Calculated properties

formula; symmetry; case; method; remark; result
Nb2RuCo3; P63/mmc; (10-10) surface, 4.1 Å film; DFT (r2SCAN); -; work function Φ 4.0 eV
Hf2Co3Ge; -; (10-10) film, about 9 Å thick (on the ordered crystal's own axes), with Cu for the outermost Co; DFT-PBEsol; -; "mean nearest-neighbour distance 2.479 angstrom; height difference Δz between the highest and lowest atoms 7.491 angstrom; shortest interatomic distance between a substituted site and the remainder of the film 2.505 angstrom"
tetragonal YScSi(100); I4/mmm, #139; 8.3 Å film; MS1; -; calculated band-gap energy 0.0 eV
Ru3Rh3Co; R3m; -; SOGGA; -; net spin moment 0.3 Bohr magnetons per atom
rhombohedral YZnPS; R-3m, #166; 2D slab, 2 layers; r²SCAN+D3(BJ)-ATM; -; ionization potential (IP) 6.5 eV
trigonal Ta2NbSi3C6; P3m1, #156; neutral Si_C (site 1 of 6), 36-atom cell, from the pure elements; DFT-PBEsol; -; formation energy E_f 2.2 eV
In2GaAsSb2; I-4m2; (100) surface, 4.4 Å film; r²SCAN+D3(BJ); -; calculated band-gap energy 1.1 eV
tetragonal MoIr(101); P4/mmm, #123; 8.9 Å film; HISS+SOC; doubtful: it includes the strain energy of another functional's geometry; γ_surf 3.0 J m-2
BaCaSn; Pnma; -; DFT (r2SCAN); -; E_form -0.8 eV per atom
ordered W0.5Mo0.5Se0.5Te1.5; -; S_Te (site 1 of 3) in a sheet, 1 in 18; DFT-PBEsol; -; substitution energy -1.2 eV
CdHg3Te4; Pmn21; Sb substituting for Hg (site 2 of 2), 1 in 12; r²SCAN+rVV10; -; "calculated largest Eg near the Fermi energy 0.336 eV; calculated energy of the lowest unoccupied state relative to the highest occupied state 0.000 eV"
tetragonal magnesium cyanamide(110); I-42d, #122; 12.6 Å film; DFT (r2SCAN); doubtful: the cells may differ in a second way, such as a distortion that only some of them made, so their differences needn't come from the stated change; ionization potential (IP) 6.6 eV
triclinic ordered Hg0.625Zn0.375Te; P1, #1; I_Te (site 2 of 8), 1 in 16; SOGGA; -; calculated energy of the lowest unoccupied state relative to the highest occupied state 0.000 eV
cubic Ta3Pt; Pm-3n, #223; neutral O_i, 32-atom cell; DFT-PBEsol; -; D(E) averaged from about 0.4 eV below to about 0.4 eV above EF 0.856 states/eV per atom
rhombohedral ordered MgSe0.5Te0.5(11-20); R3m, #160; 19.7 Å film; hybrid DFT (HSE06); -; γ_surf 0.4 J m-2
triclinic Nb3V3Mo6Si4; P1, #1; -; hybrid DFT (HSE06); -; calculated band-gap energy 0.0 eV